Computed values

We ran r2SCAN meta-GGA on Y2NiMnO6 (P21/c) and found that its compression modulus is 197 GPa.